beta-Si3N4, germanium-for-silicon substitution, net spin 0 μB at charge 0 and 1 μB at charge -1; DD-r²SCAN (remark: one charge is never the lowest (negative U)); (0/-) level relative to the valence band maximum 6.27 eV; (0/-) level's depth below the conduction band minimum 0.68 eV
trigonal YOF, phosphorus-for-yttrium substitution; hybrid DFT (HSE06) (remark: a further charge may be stable); most positive stable charge state 2 e; lowest stable charge state 0.00 e
an isolated pair of neutral Be and Bi atoms, lowest electronic state found, spin-unrestricted; scalar-relativistic r²SCAN; number of spin-up minus spin-down electrons with the atoms 1 Å apart 1; number of spin-up minus spin-down electrons with the atoms 1.1 Å apart 1; number of spin-up minus spin-down electrons with the atoms 1.2 Å apart 1; number of spin-up minus spin-down electrons with the atoms 1.3 Å apart 1; number of spin-up minus spin-down electrons with the atoms 1.4 Å apart 1; number of spin-up minus spin-down electrons with the atoms 1.5 Å apart 1
hexagonal Lu3NiGa5 (P-62m, No. 189), r2SCAN structure; DFT (PBEsol); ρλ along the a axis at constant λ 26.8 ×10⁻¹⁶ Ω m²; resistivity–mean free path product for transport along c, constant-λ approximation 24.7 ×10⁻¹⁶ Ω m²; resistivity-mean free path product ρλ in the constant-λ approximation (from the orientationally averaged conductivity) 26.0 ×10⁻¹⁶ Ω m²
an α-In2Se3-type monolayer of Ga2Se3, at +2% biaxial strain, in a form with sixfold metals and the middle anion centred (AbCaB), on the polar form's lattice; r²SCAN+rVV10 (remark: not checked against measurements); ΔE relative to the polar phase 553.69 meV per 5-atom cell
acid dissociation equilibrium C6H15NO3 ⇌ H⁺ + C6H14NO3⁻ in aqueous solution, ligand, in any protonation state: triethanolamine; ωB97M-V/SMD//B3LYP-D4 with 12 explicit outer waters (remark: the method's mean absolute error on like measurements is 1.1 log units); pKa (25 °C) 13.6; standard Gibbs free energy of reaction at 25 °C 77.5 kJ/mol
Ga dangling bond back-bonded to three N atoms near the interface of SiO2 on the polar faces of GaN, 0.7 Å into the GaN from interface 1, the Ga face, (0001), of GaN against SiO2, total charge 0, reaction: Ga• + NH3 → Ga-NH2 + H; r²SCAN+rVV10 (remark: one path at one site in one model; the released atom ends up bonded, not free; not checked against measurements); forward activation energy 1.28 eV; backward barrier 0.06 eV; reaction energy 1.22 eV
cyclo[CH2CHCHCHCHCH] adsorbed on Mo/Si-terminated tetragonal MoSi2(110); rev-vdW-DF2; Bader charge on the adsorbate (net) -1.38 e; ΔΦ (after minus before adsorption) at one adsorbate per 1.25 nm² -0.48 eV; highest harmonic wavenumber of the adsorbate 3092 cm^-1
pristine ruthenium (0001) substrate, surface Ru atom (bonded to 9 Ru, and to Si of the adsorbate; level with the adsorbate-free surface's top heavy atom) beside reacted Si(nPr)Cl3 (split into C3H7Cl2Si (on Ru) and Cl (on Ru)), coverage 0.99 per nm²; r²SCAN+rVV10 (remark: other products may be lower); Ru-Ru bond length (min) 2.59 Å; maximum Ru–Ru bond length 2.76 Å; surface–adsorbate Ru–Si bond length 2.29 Å
non-crystalline InGaZnO4 formed by cooling at 3 kelvin per picosecond, Ga atom (bonded to 4 O at 1.80 to 1.93 Å), defect-free, quenched sample 4; HSE06 on r²SCAN geometries (remark: such values missed their lab check; a learned potential made the glass); nuclear quadrupole coupling constant C_Q of ⁷¹Ga -15.8 MHz
the transition state of the gas-phase reaction MoOF4 + cyclo[OSiH2OSiH2OSiH2] → MoO(OSiH2OSiH2OSiH2F)F3, singlet path; second reactant: a molecular model of a siloxane ring of three Si; surface modeled: silica; ωB97X-V; bond-breaking Mo···F distance 2.16 Å; MBO of the breaking Mo–F bond 0.30; bond-breaking Si···O distance 1.99 Å; MBO of the breaking Si–O bond 0.47; r(Mo–O) for the bond being formed 2.01 Å; Mo–O Mayer bond order (forming bond) 0.56
amorphous oxide with a metal composition of In:Ga:Zn = 1:1:2, O atom (bonded to 1 In, 1 Ga and 2 Zn; to 1 In, 1 Ga and 1 Zn without the defect; 3.84 Å from the defect) at interstitial H (charge +1; as a hydroxyl; nearest metals Zn at 2.3 Å, Zn at 2.5 Å, Ga at 2.5 Å, In at 2.9 Å and Ga at 3.0 Å); LAK on r²SCAN geometries (remark: such values missed their lab check; a learned potential made the glass); oxygen-17 quadrupolar coupling C_Q 2.19 MHz